Simulation summary

r2SCAN meta-GGA run on Cu5Sn (space group F-43m, no. 216) finished: room-temperature resistivity = 16.7 μΩ cm; vs lab value: Cu5Sn (phase not stated): resistivity = 27.5 μΩ cm (298 K)
DFT-LDA run on Al2NP (space group R3m) finished: ΔEf = -0.91 eV atom⁻¹
vdW-DF3-opt1 run on Sr3Sc2O6 (space group I4/mmm, no. 139) finished: cell volume per atom = 14.8 Å³/atom
HSE06 hybrid DFT run on Au4Cu3 (space group I4/mmm, no. 139) finished: cell volume per atom = 15.2 Å³/atom
DFT (PBEsol) run on SnMo2CGe2 (space group I-4m2, no. 119) finished: cell volume per atom = 19.0 Å³/atom
PET-MAD-S 1.6 (machine-learned potential) run on TaNi5 (space group F-43m, no. 216), +2.4% uniaxial strain along [111] finished: strain energy per atom = 6.323 meV atom⁻¹, stress along the uniaxial loading direction (positive for tension) = 7.228 GPa
MS0 run on BaLaPd2P2 (space group P-3m1, no. 164), at 6 GPa finished: calculated energy band gap = 0.00 eV
SOGGA11 run on V3B4 (space group Immm, no. 71), +1% uniaxial strain along [100] finished: N(E) within ~0.2 eV of EF = 0.471 states/eV per atom, strain energy per atom = 1.354 meV atom⁻¹, stress along the uniaxial loading direction (positive for tension) = 5.169 GPa
HSE06+BSE run on YNbO4 (space group I41/amd), +3% shear strain between [100] and [001] finished: exciton binding energy (lowest direct state) = 0.829 eV, energy of the lowest optically active exciton = 5.030 eV, real part of the complex refractive index at 589 nm with excitonic effects = 2.054
DFT (PBEsol) run on hexagonal LiO, +2% biaxial strain in the (11-20) plane, other dimensions held finished: strain energy per atom = 3.531 meV atom⁻¹, direction-averaged in-plane stress σip (positive for tension) = 3.357 GPa
r2SCAN meta-GGA run on SrCaZrPbO6 (space group R3, no. 146), -1.6% uniaxial strain along [1-100] finished: lattice parameter a = 5.750 Å, length of lattice vector c = 14.48 Å, crystal density = 6.206 g cm⁻³, mean nearest-neighbor separation = 2.157 Å, shortest Ca–neighbor distance in the first coordination shell = 2.364 Å, maximum first-shell bond length around calcium = 2.468 Å
r2SCAN+D3(BJ) run on AuO2F6 (space group P-1), at 1 GPa finished: maximum atom-resolved spin moment = 0.339 μ_B
PET-OMAD-S (machine-learned potential) run on Zr2VC2N (space group P-3m1, no. 164) finished: lowest optical phonon frequency at Γ (imaginary shown as negative) = 150.1 1/cm
HSE06 hybrid DFT run on InLaYAl (space group F-43m, no. 216) finished: compression modulus = 58 GPa
r2SCAN meta-GGA run on BeZnTe2 (space group Pmn21), +2.4% uniaxial strain along [001], other dimensions held finished: mean nearest-neighbor separation = 2.512 Å, shortest Be–neighbor distance in the first coordination shell = 2.464 Å, maximum first-shell bond length around beryllium = 2.516 Å
PET-MAD-S 1.6+D3(BJ) (machine-learned potential) run on CdMg6S7 (space group R3m, no. 160) finished: cell volume per atom = 22.7 Å³/atom
DD-RSH-CAM run on wurtzite BeTe, -0.75% biaxial strain in the (11-20) plane finished: calculated minimum direct band gap = 3.625 eV; vs lab value: unstrained BeTe (zinc blende, F-43m): smallest direct gap = 4.1 eV (300 K, optical reflection)
DFT-LDA run on LiPbN (space group P63mc) (remark: doubtful: it includes the strain energy of another functional's geometry) finished: ΔEf = -0.14 eV atom⁻¹
PET-OMat-S (machine-learned potential) run on YTi3 (space group Cmcm) (remark: without LO-TO splitting) finished: highest phonon wavenumber at q = 0 (without LO–TO splitting) = 228 1/cm
AM05 run on YZr4O9 (space group P1, no. 1), at 10 GPa finished: N(E) within ~0.4 eV of EF = 0.283 states/eV per atom
HSE06 hybrid DFT run on B4PAs2Sb (space group R3m, no. 160), -0.5% biaxial strain in the (11-20) plane finished: cell volume per atom = 14.0 Å³/atom
DFT (PBEsol) run on In2B3N5 (space group I-4m2, no. 119) finished: lowest optical phonon frequency at Γ (imaginary shown as negative) = 40.76 1/cm
PET-MAD-S 1.6 (machine-learned potential) run on RuIr2Zn6Pd3 (space group Cmmm, no. 65) finished: compression modulus = 164 GPa
PET-OMat-S (machine-learned potential) run on Nb2WCN2 (space group Amm2), +3% shear strain between [010] and [001] finished: strain energy per atom = 5.962 meV atom⁻¹, shearing stress (τ) = 5.751 GPa
r2SCAN meta-GGA run on Li2HgBr4 (space group I-42m, no. 121), at 1 GPa finished: lattice parameter a = 5.787 Å, length of lattice vector c = 11.46 Å, crystal density = 4.621 g cm⁻³, mean nearest-neighbor separation = 2.515 Å, shortest Li–neighbor distance in the first coordination shell = 2.493 Å, maximum first-shell bond length around lithium = 2.493 Å
PET-OMat-S (machine-learned potential) run on BaSrSc2Te6 (space group Cm, no. 8) finished: frequency of the highest optical mode at Γ in the computed cell = 203.9 1/cm, alloy formation enthalpy from the C2/m parent compounds BaScTe3 and SrScTe3 = 1.977 meV atom⁻¹
PET-OMat-S (machine-learned potential) run on LaGdGa2Al6 (space group Amm2, no. 38) finished: isotropic aggregate VS = 2.522 km/s, ΘD (elastic) = 307.2 K
HSE12s run on Sc2Ni8AlIn (space group Immm) finished: N(E) within ~0.4 eV of EF = 0.432 states/eV per atom, alloy formation enthalpy from the Cmmm parent compounds ScNi4Al and ScNi4In = -2.435 meV atom⁻¹
r2SCAN meta-GGA run on Ba2PdCuP2 (space group P-6m2, no. 187) finished: ab-plane electron-phonon resistivity at 300 K = 21.55 μΩ cm, c-axis electron-phonon resistivity at 300 K = 12910 μΩ cm, electron-phonon mass enhancement parameter λ = 0.295, average distance an electron travels between collisions at 300 K = 10.73 nm
PET-OMat-S (machine-learned potential) run on Ti6N (space group P-31m, no. 162), +1.5% biaxial strain in the (0001) plane (remark: without LO-TO splitting) finished: highest phonon wavenumber at q = 0 (without LO–TO splitting) = 535 1/cm
EAM (force field) run on Ta2CoAl3 (space group R-3m, no. 166) (remark: doubtful: it relaxed to a cell whose proportions differ from the given one's by over 8%) finished: compression modulus = 126 GPa
DFT (PBEsol) run on Ti8Mo2NiPt (space group I4/mmm, no. 139), +1.5% biaxial strain in the (100) plane, other dimensions held finished: calculated energy band gap = 0.00 eV